DFT results

We ran r2SCAN on EuCdZnP2 (P3m1) (under biaxial strain of +3% in the (11-20) plane) (remark: doubtful) and found that its near-Fermi-level density of states (DOS, window half-width ≈ 0.2 eV) is 0.196 states/eV per atom and its near-E_F spin polarization is 92.23 %.
We ran PW91 on a 2D sheet of SnS and found that its CBM effective mass is 0.25 m_e.